Simulation summary

According to r2SCAN+rVV10, the (0 0 1) surface plane of emplectite (BiCuS2) has an ionization energy of 5.45 eV.

At the r²SCAN level, the (2 2 1) surface plane of ZrCu2Zn (space group #225) shows a work function of 3.51 eV.

According to r²SCAN, the (001) surface of HgCd4O5 (space group I4/m) has a surface energy of 0.65 J/m2.

According to HSE, BaSrMgTeO6 (space group #216) has a static permittivity of 18.7.